Q: What does PBEsol give for Sn2Ge3Si7 in P3m1?
A: The electronic density of states near the Fermi level (within about 0.4 eV) is 0.129 states/eV per atom.

Task: estimate the PBEsol result for the HgPb3SeTe3 (010) surface in Amm2 (12.1 Å thick film).
Answer: mean nearest-neighbour (NN) spacing 2.845 Å, slab thickness between the outermost nuclei 12.20 Å and minimum nearest-neighbour distance 2.733 Å

Q: What does PBE+D3(BJ) give for an atomically thin sheet of BiSbTe3 in R3m (3L)?
A: The cleaving energy is 0.47 J/m2.

Q: What does PBE give for Na_Nb^× in Na2NbO6Ta in R-3 (simulation box of 40 atoms)?
A: The cell spin magnetic moment is 4 μ_B and the maximum atom-resolved spin moment is 0.361 μ_B.

Task: estimate the HSE06@PBE result for the B2Ba2CaO6 (100) surface in C2/m (12.6 Å thick film).
Answer: calculated band gap E_g 4.46 eV

Q: What does PBEsol give for the B1 CGe (001) surface (6.5 Å thick film)?
A: The work function Φ is 4.80 eV.

Q: What does PBE give for Cr_W (site 3 of 4) in S3SeW2 in Pmm2 (1 out of 8) (remark: doubtful: it includes the strain energy of another functional's geometry)?
A: The ΔE_sub is 0.73 eV.

Task: estimate the LDA result for the CGe3 (11-20) surface in P3m1 (5.3 Å thick film).
Answer: work function Φ 5.04 eV